Compound & Symmetry & Method & Result \\
\hline
Ti10NiSnSb4 & I422 & DFT (r2SCAN) & electrons per atom (filled shells, Ti 3d) 3.0; band centre from the Fermi level (filled shells, Ti 3d) -1.39 eV; electrons per atom (filled shells, Ni 3d) 8.8; band centre from the Fermi level (filled shells, Ni 3d) -2.04 eV; electrons per atom (filled shells, Sn 5s) 1.4; band centre from the Fermi level (filled shells, Sn 5s) -8.40 eV \\
AgCuCr2O4 & P-6m2 & r2SCAN+U & electrons per atom (filled shells, O 2p) 5.1; band centre from the valence band top (filled shells, O 2p) -4.69 eV \\
Ru5Rh3 & Pmm2 & DFT (r2SCAN) & electrons per atom (filled shells, Ru 4d) 7.1; band centre from the Fermi level (filled shells, Ru 4d) -3.34 eV; electrons per atom (filled shells, Rh 4d) 8.1; band centre from the Fermi level (filled shells, Rh 4d) -3.34 eV \\
Pd6Cu5Se & Immm & DFT (r2SCAN) & electrons per atom (filled shells, Pd 4d) 9.4; band centre from the Fermi level (filled shells, Pd 4d) -2.90 eV; electrons per atom (filled shells, Cu 3d) 9.8; band centre from the Fermi level (filled shells, Cu 3d) -2.18 eV; electrons per atom (filled shells, Se 4p) 4.2; band centre from the Fermi level (filled shells, Se 4p) -5.74 eV \\
Li2C5O5·2H2O & C2/c & r2SCAN+rVV10 & electrons per atom (filled shells, H 1s) 0.4; band centre from the valence band top (filled shells, H 1s) -7.92 eV; electrons per atom (filled shells, C 2p) 2.3; band centre from the valence band top (filled shells, C 2p) -6.65 eV; electrons per atom (filled shells, O 2p) 4.8; band centre from the valence band top (filled shells, O 2p) -4.42 eV \\
Sc4AsTeSe2 & P2/m & DFT (r2SCAN) & electrons per atom (filled shells, Te 5s) 1.7; band centre from the Fermi level (filled shells, Te 5s) -12.82 eV; electrons per atom (filled shells, Te 5p) 4.7; band centre from the Fermi level (filled shells, Te 5p) -4.38 eV; electrons per atom (filled shells, Se 4p) 4.8; band centre from the Fermi level (filled shells, Se 4p) -5.06 eV \\
CaLa3GaSi3 & Pmm2 & DFT (r2SCAN) & electrons per atom (filled shells, La 5d) 2.2; band centre from the Fermi level (filled shells, La 5d) -1.96 eV; electrons per atom (filled shells, La 4f) 0.1; band centre from the Fermi level (filled shells, La 4f) -1.68 eV; electrons per atom (filled shells, Ga 4s) 1.3; band centre from the Fermi level (filled shells, Ga 4s) -6.13 eV \\
Sc2Cu5Zn12 & R-3m & DFT (r2SCAN) & electrons per atom (filled shells, Sc 3d) 2.2; band centre from the Fermi level (filled shells, Sc 3d) -1.62 eV; electrons per atom (filled shells, Cu 3d) 9.8; band centre from the Fermi level (filled shells, Cu 3d) -3.33 eV; electrons per atom (filled shells, Zn 3d) 10; band centre from the Fermi level (filled shells, Zn 3d) -7.70 eV \\
Rh4ZnGa3 & R-3m & DFT (r2SCAN) & electrons per atom (filled shells, Rh 4d) 8.5; band centre from the Fermi level (filled shells, Rh 4d) -2.83 eV; electrons per atom (filled shells, Zn 3d) 10; band centre from the Fermi level (filled shells, Zn 3d) -7.44 eV; electrons per atom (filled shells, Ga 4s) 1.0; band centre from the Fermi level (filled shells, Ga 4s) -7.91 eV \\
V2Pd9In & P4/mmm & DFT (r2SCAN) & electrons per atom (filled shells, In 5p) 1.9; band centre from the Fermi level (filled shells, In 5p) -3.84 eV \\
CaPt4Ge2 & P42/mnm & DFT (r2SCAN) & electrons per atom (filled shells, Pt 5d) 9.1; band centre from the Fermi level (filled shells, Pt 5d) -3.72 eV; electrons per atom (filled shells, Ge 4s) 1.5; band centre from the Fermi level (filled shells, Ge 4s) -9.83 eV; electrons per atom (filled shells, Ge 4p) 3.0; band centre from the Fermi level (filled shells, Ge 4p) -4.65 eV \\
Er5Si4 & Pnma & DFT (r2SCAN) & electrons per atom (filled shells, Er 5d) 2.1; band centre from the Fermi level (filled shells, Er 5d) -2.34 eV; electrons per atom (filled shells, Si 3p) 3.1; band centre from the Fermi level (filled shells, Si 3p) -2.63 eV \\
C15 NdPt2 & - & DFT (r2SCAN) & electrons per atom (filled shells, Nd 5d) 2.2; band centre from the Fermi level (filled shells, Nd 5d) -3.22 eV; electrons per atom (filled shells, Pt 5d) 8.9; band centre from the Fermi level (filled shells, Pt 5d) -3.58 eV \\
C13H9ClOS & P2_1 & r2SCAN+rVV10 & electrons per atom (filled shells, S 3p) 3.7; band centre from the valence band top (filled shells, S 3p) -3.56 eV; electrons per atom (filled shells, Cl 3p) 5.1; band centre from the valence band top (filled shells, Cl 3p) -3.30 eV \\
MgCd2NpO6 & P21/c & r2SCAN+U & electrons per atom (filled shells, O 2p) 4.9; band centre from the valence band top (filled shells, O 2p) -2.15 eV \\
Mn3Rh4Sn & I4/mmm & DFT (r2SCAN) & electrons per atom (filled shells, Sn 5p) 2.8; band centre from the Fermi level (filled shells, Sn 5p) -4.06 eV \\
Y3GaO6 & Cmc2_1 & DFT (r2SCAN) & electrons per atom (filled shells, Y 4d) 1.2; band centre from the valence band top (filled shells, Y 4d) -2.24 eV; electrons per atom (filled shells, Ga 4s) 0.5; band centre from the valence band top (filled shells, Ga 4s) -5.12 eV; electrons per atom (filled shells, Ga 4p) 0.8; band centre from the valence band top (filled shells, Ga 4p) -3.02 eV \\
In(TeO3)Cl & P2_1/c & r2SCAN+rVV10 & electrons per atom (filled shells, In 5s) 0.6; band centre from the valence band top (filled shells, In 5s) -5.53 eV; electrons per atom (filled shells, In 5p) 0.8; band centre from the valence band top (filled shells, In 5p) -3.57 eV; electrons per atom (filled shells, Te 5s) 1.4; band centre from the valence band top (filled shells, Te 5s) -7.94 eV \\
ordered Sc3As0.5P1.5 & P2_1/m & DFT (r2SCAN) & electrons per atom (filled shells, P 3p) 4.1; band centre from the Fermi level (filled shells, P 3p) -3.53 eV \\
Gd5YN6 & C2/m & DFT (r2SCAN) & electrons per atom (filled shells, Gd 5d) 1.4; band centre from the Fermi level (filled shells, Gd 5d) -2.26 eV; electrons per atom (filled shells, Gd 4f) 7.0; band centre from the Fermi level (filled shells, Gd 4f) -3.74 eV; electrons per atom (filled shells, Y 4d) 1.4; band centre from the Fermi level (filled shells, Y 4d) -2.20 eV \\
Zr4RhAl & I422 & DFT (r2SCAN) & electrons per atom (filled shells, Zr 4d) 3.0; band centre from the Fermi level (filled shells, Zr 4d) -1.38 eV; electrons per atom (filled shells, Rh 4d) 8.3; band centre from the Fermi level (filled shells, Rh 4d) -2.99 eV; electrons per atom (filled shells, Al 3p) 2.4; band centre from the Fermi level (filled shells, Al 3p) -2.17 eV \\
K2HgPdF6 & P2_1/c & DFT (r2SCAN) & electrons per atom (filled shells, F 2p) 5.7; band centre from the valence band top (filled shells, F 2p) -3.47 eV \\
Ti12Zn3Sb & Pmmm & DFT (r2SCAN) & electrons per atom (filled shells, Ti 3d) 3.1; band centre from the Fermi level (filled shells, Ti 3d) -1.22 eV; electrons per atom (filled shells, Zn 3d) 9.9; band centre from the Fermi level (filled shells, Zn 3d) -7.12 eV; electrons per atom (filled shells, Sb 5s) 1.5; band centre from the Fermi level (filled shells, Sb 5s) -10.84 eV \\
ordered Rb0.5K0.5F & R-3m & DFT (r2SCAN) & electrons per atom (filled shells, Rb 4p) 6.0; band centre from the valence band top (filled shells, Rb 4p) -7.28 eV; electrons per atom (filled shells, K 3p) 6.0; band centre from the valence band top (filled shells, K 3p) -9.72 eV; electrons per atom (filled shells, F 2p) 5.8; band centre from the valence band top (filled shells, F 2p) -0.24 eV \\
Ca8Cu2Au & Cm & DFT (r2SCAN) & electrons per atom (filled shells, Cu 3d) 9.9; band centre from the Fermi level (filled shells, Cu 3d) -2.93 eV; electrons per atom (filled shells, Au 5d) 9.8; band centre from the Fermi level (filled shells, Au 5d) -4.88 eV \\
Cs2Li2CaI6 & C2/m & r2SCAN+rVV10 & electrons per atom (filled shells, Cs 5p) 6.0; band centre from the valence band top (filled shells, Cs 5p) -7.30 eV; electrons per atom (filled shells, I 5p) 5.7; band centre from the valence band top (filled shells, I 5p) -1.05 eV \\
VCr2Pd8 & C2/m & DFT (r2SCAN) & electrons per atom (filled shells, V 3d) 3.6; band centre from the Fermi level (filled shells, V 3d) -1.96 eV; electrons per atom (filled shells, Cr 3d) 4.8; band centre from the Fermi level (filled shells, Cr 3d) -1.80 eV; electrons per atom (filled shells, Pd 4d) 9.3; band centre from the Fermi level (filled shells, Pd 4d) -2.96 eV \\
HfOsAs & P-62m & DFT (r2SCAN) & electrons per atom (filled shells, Hf 5d) 3.2; band centre from the Fermi level (filled shells, Hf 5d) -3.39 eV; electrons per atom (filled shells, Os 5d) 7.1; band centre from the Fermi level (filled shells, Os 5d) -3.05 eV; electrons per atom (filled shells, As 4s) 1.4; band centre from the Fermi level (filled shells, As 4s) -13.26 eV \\
ZrNb3C4 & R-3m & DFT (r2SCAN) & electrons per atom (filled shells, Zr 4d) 2.8; electrons per atom (filled shells, Nb 4d) 3.8; electrons per atom (filled shells, C 2p) 3.3; band centre from the Fermi level (filled shells, C 2p) -4.12 eV \\
Li2PtGa & F-43m & DFT (r2SCAN) & electrons per atom (filled shells, Pt 5d) 9.2; band centre from the Fermi level (filled shells, Pt 5d) -3.42 eV; electrons per atom (filled shells, Ga 4s) 1.3; band centre from the Fermi level (filled shells, Ga 4s) -6.83 eV; electrons per atom (filled shells, Ga 4p) 2.6; band centre from the Fermi level (filled shells, Ga 4p) -3.04 eV \\
Ag3SbI2Cl6 & C2/m & r2SCAN+rVV10 & electrons per atom (filled shells, Ag 4d) 9.9; band centre from the valence band top (filled shells, Ag 4d) -2.54 eV; electrons per atom (filled shells, Sb 5s) 1.3; band centre from the valence band top (filled shells, Sb 5s) -10.72 eV; electrons per atom (filled shells, Sb 5p) 2.2; electrons per atom (filled shells, I 5p) 5.4 \\
NaTc12Br25 & P-1 & r2SCAN+rVV10 & electrons per atom (filled shells, Tc 4d) 5.8; band centre from the valence band top (filled shells, Tc 4d) -2.99 eV; electrons per atom (filled shells, Br 4p) 5.3; band centre from the valence band top (filled shells, Br 4p) -2.67 eV \\